Computed values

Cu₄Pt₄Mn [I4/mmm, No. 139] by r2SCAN -> principal EFG component Vzz at the Pt site 4.50 ×10²¹ V/m², Pt-site field-gradient asymmetry parameter 0.81
Al₄Zn₃AuCa₂ [P4̄m2, No. 115] by r2SCAN -> principal EFG component Vzz at the Au site -8.54 ×10²¹ V/m², Au-site field-gradient asymmetry parameter 0.00
ZnAu₄Cu₄ [I4/mmm, No. 139] by r2SCAN -> principal EFG component Vzz at the Au site 2.71 ×10²¹ V/m², Au-site field-gradient asymmetry parameter 0.70
Hg₃SrCs₄F₁₂ [Im3̄m, No. 229] by r2SCAN -> principal EFG component Vzz at the Hg site -5.59 ×10²¹ V/m²
In₃AuMg₄ [P4/mmm, No. 123] by r2SCAN -> principal EFG component Vzz at the Au site 8.36 ×10²¹ V/m², Au-site field-gradient asymmetry parameter 0.00, magnitude of the Au quadrupole coupling constant 111 MHz, Au NQR frequency ν_NQR (highest line) 55.3 MHz
AuIr₄La₂Ge₃ [P4̄m2, No. 115] by r2SCAN -> principal EFG component Vzz at the Au site -3.03 ×10²¹ V/m², Au-site field-gradient asymmetry parameter 0.00
AuCo₂Ti₂ [P4/mbm, No. 127] by r2SCAN -> principal EFG component Vzz at the Au site 29.0 ×10²¹ V/m², Au-site field-gradient asymmetry parameter 0.00, magnitude of the Au quadrupole coupling constant 384 MHz, Au NQR frequency ν_NQR (highest line) 192 MHz
In₂IrY₈ [C2/m, No. 12] by r2SCAN -> principal EFG component Vzz at the Ir site -12.2 ×10²¹ V/m², Ir-site field-gradient asymmetry parameter 0.36, magnitude of the Ir quadrupole coupling constant 241 MHz, Ir NQR frequency ν_NQR (highest line) 123 MHz
IrSr₃N₃ [P6₃/m, No. 176] by r2SCAN -> principal EFG component Vzz at the Ir site -3.86 ×10²¹ V/m², Ir-site field-gradient asymmetry parameter 0.04
Au₆CuCa₂ [P3̄m1, No. 164] by r2SCAN -> principal EFG component Vzz at the Au site -18.2 ×10²¹ V/m², Au-site field-gradient asymmetry parameter 0.39, magnitude of the Au quadrupole coupling constant 241 MHz, Au NQR frequency ν_NQR (highest line) 123 MHz
Cu₄PtLa₂Ge₃ [P4̄m2, No. 115] by r2SCAN -> principal EFG component Vzz at the Pt site 19.4 ×10²¹ V/m², Pt-site field-gradient asymmetry parameter 0.00
PtRh₂Fe [I4̄m2, No. 119] by r2SCAN -> principal EFG component Vzz at the Pt site 1.54 ×10²¹ V/m², Pt-site field-gradient asymmetry parameter 0.00
erlichmanite (OsS₂) by r2SCAN -> principal EFG component Vzz at the Os site -7.82 ×10²¹ V/m², Os-site field-gradient asymmetry parameter 0.00, magnitude of the Os quadrupole coupling constant 163 MHz, Os NQR frequency ν_NQR (highest line) 81.3 MHz
HgAgTeI [R3m, No. 160] by r2SCAN+rVV10 -> principal EFG component Vzz at the Hg site 25.9 ×10²¹ V/m², Hg-site field-gradient asymmetry parameter 0.00, magnitude of the Hg quadrupole coupling constant 243 MHz, Hg NQR frequency ν_NQR (highest line) 121 MHz
Pt₉CoMn₂ [P4/mmm, No. 123] by r2SCAN -> principal EFG component Vzz at the Mn site 0.01 ×10²¹ V/m², principal EFG component Vzz at the Co site -3.97 ×10²¹ V/m², magnitude of the Co quadrupole coupling constant 40.3 MHz, Co NQR frequency ν_NQR (highest line) 8.65 MHz
CdHg₂Ti [P4/mmm, No. 123] by r2SCAN -> principal EFG component Vzz at the Hg site 18.7 ×10²¹ V/m², Hg-site field-gradient asymmetry parameter 0.20
Zn₄Au₂Cu₃ [C2/m, No. 12] by r2SCAN -> principal EFG component Vzz at the Au site -3.52 ×10²¹ V/m², Au-site field-gradient asymmetry parameter 0.68, magnitude of the Au quadrupole coupling constant 46.6 MHz, Au NQR frequency ν_NQR (highest line) 25.0 MHz
SnInPt₂Ba [P4/nmm, No. 129] by r2SCAN -> principal EFG component Vzz at the Ba site 0.29 ×10²¹ V/m², magnitude of the Ba quadrupole coupling constant 1.63 MHz, Ba NQR frequency ν_NQR (highest line) 0.817 MHz
Pt₃CoV₂ [Cmmm, No. 65] by r2SCAN -> principal EFG component Vzz at the Co site 1.02 ×10²¹ V/m², Co-site field-gradient asymmetry parameter 0.53
IrNiLa₂O₆ [P2₁/c, No. 14] by r2SCAN+U -> principal EFG component Vzz at the Ir site -28.0 ×10²¹ V/m², Ir-site field-gradient asymmetry parameter 0.21, magnitude of the Ir quadrupole coupling constant 552 MHz, Ir NQR frequency ν_NQR (highest line) 278 MHz
Zn₈AuIr₂ [Cmmm, No. 65] by r2SCAN -> principal EFG component Vzz at the Ir site -6.55 ×10²¹ V/m², Ir-site field-gradient asymmetry parameter 0.80, magnitude of the Ir quadrupole coupling constant 129 MHz, Ir NQR frequency ν_NQR (highest line) 71.2 MHz, principal EFG component Vzz at the Au site -17.8 ×10²¹ V/m², Au-site field-gradient asymmetry parameter 0.05
ThHgK₂I₆ [R3, No. 146] by r2SCAN+rVV10 -> principal EFG component Vzz at the Hg site 0.52 ×10²¹ V/m², Hg-site field-gradient asymmetry parameter 0.00, magnitude of the Hg quadrupole coupling constant 4.89 MHz, Hg NQR frequency ν_NQR (highest line) 2.45 MHz
LiTa3Ir4Sb4 [I-42m] by r2SCAN -> principal EFG component Vzz at the Ir site -3.45 ×10²¹ V/m², Ir-site field-gradient asymmetry parameter 0.84
IrAg2Sn8 [P-1] by r2SCAN -> principal EFG component Vzz at the Ir site -6.87 ×10²¹ V/m², Ir-site field-gradient asymmetry parameter 0.59, magnitude of the Ir quadrupole coupling constant 136 MHz, Ir NQR frequency ν_NQR (highest line) 71.5 MHz
IrCeGeH [P6̄m2, No. 187] by r2SCAN -> principal EFG component Vzz at the Ir site 27.9 ×10²¹ V/m², Ir-site field-gradient asymmetry parameter 0.00, magnitude of the Ir quadrupole coupling constant 550 MHz, Ir NQR frequency ν_NQR (highest line) 275 MHz
Zn₃AuNi₂Hf₃ [P6̄2m, No. 189] by r2SCAN -> principal EFG component Vzz at the Au site 17.1 ×10²¹ V/m², Au-site field-gradient asymmetry parameter 0.00, magnitude of the Au quadrupole coupling constant 227 MHz, Au NQR frequency ν_NQR (highest line) 113 MHz
Cu₃Pt₄Rh [I4/mmm, No. 139] by r2SCAN -> principal EFG component Vzz at the Pt site 4.32 ×10²¹ V/m², Pt-site field-gradient asymmetry parameter 0.03
IrRuBa₂Ge₂ [P4̄m2, No. 115] by r2SCAN+rVV10 -> principal EFG component Vzz at the Ru site 3.31 ×10²¹ V/m²
IrZr₃N [Cmcm, No. 63] by r2SCAN -> principal EFG component Vzz at the Ir site 35.7 ×10²¹ V/m², Ir-site field-gradient asymmetry parameter 0.62, magnitude of the Ir quadrupole coupling constant 703 MHz, Ir NQR frequency ν_NQR (highest line) 373 MHz
changchengite (IrBiS) by r2SCAN -> principal EFG component Vzz at the Ir site -1.96 ×10²¹ V/m², Ir-site field-gradient asymmetry parameter 0.00
AuNbTa [P2₁/m, No. 11] by r2SCAN -> principal EFG component Vzz at the Au site 6.76 ×10²¹ V/m², Au-site field-gradient asymmetry parameter 0.22, magnitude of the Au quadrupole coupling constant 89.3 MHz, Au NQR frequency ν_NQR (highest line) 45.0 MHz
K6Au2I3Cl [C2/m] by r2SCAN+rVV10 -> principal EFG component Vzz at the Au site -3.06 ×10²¹ V/m², Au-site field-gradient asymmetry parameter 0.06, magnitude of the Au quadrupole coupling constant 40.4 MHz, Au NQR frequency ν_NQR (highest line) 20.2 MHz